DFT results

With r2SCAN+SOC, we obtain for monoclinic Ba2N2F [C2/c, No. 15] (biaxially strained by +2% in the (001) plane) a density of states within about 0.2 eV of the Fermi level of 0.364 states/eV per atom. Calculations on orthorhombic Ti3NbIr2 [Cmmm, No. 65] with N12 yield a density of states within about 0.2 eV of the Fermi level of 0.559 states/eV per atom. Calculations on TaPt2S3Se3 [P3m1] (-2.4% uniaxial strain along [1-100]) with HSE06+D3(BJ) yield a density of states within about 0.2 eV of the Fermi level of 0.187 states/eV per atom, an energy relative to the unstrained cell of 4.753 meV/atom and a uniaxial stress, positive in tension of -3.430 GPa. Calculations on orthorhombic HfSn2 [Cmcm, No. 63] (biaxially strained by -2.25% in the (001) plane) with optPBE-vdW yield a density of states within about 0.2 eV of the Fermi level of 0.401 states/eV per atom, an energy relative to the unstrained cell of 7.616 meV/atom and a mean in-plane stress, positive in tension of -2.411 GPa. Calculations on cubic SrPdAu4 [F-43m, No. 216] with LAK yield a density of states within about 0.2 eV of the Fermi level of 0.226 states/eV per atom. With r²SCAN, we obtain for V5W3 [Cmmm] a density of states within about 0.2 eV of the Fermi level of 1.087 states/eV per atom. Calculations on orthorhombic ZrTiSi2 [Pmn21, No. 31] with MGGAC yield a density of states within about 0.2 eV of the Fermi level of 0.259 states/eV per atom. With PBEsol+SOC, we obtain for tetragonal Pt2Al3 [I4/mmm, No. 139] (lattice fixed to that of Ru2Al3) a density of states within about 0.2 eV of the Fermi level of 0.231 states/eV per atom.